First-principles data

| formula | system | theory | remark | initial-state O 1s binding-energy shift (relative to its element's mean in the defect-free film) [eV] | initial-state O 1s binding-energy shift (relative to the same atom without the defect) [eV] |
|---|---|---|---|---|---|
| amorphous InGaZnO₄ with a low mass density of 4.75 g cm⁻³ | O atom (bonded to 3 In; to 4 In without the defect; 3.54 Å from the defect) at interstitial H (charge -1; as a hydroxyl; nearest metals Zn at 2.5 Å, In at 2.7 Å, In at 2.7 Å, Ga at 2.9 Å and Ga at 3.6 Å) | DFT-r2SCAN | not checked against measurements; a learned potential made the glass; it may ionize in a larger cell; metals trap two of the electrons, and in HSE06 such forms are almost never as stable as charge +1; without the cell's charged background, about 0.2 eV higher per unit of positive charge; with the core hole its sign may differ | -0.17 | -0.36 |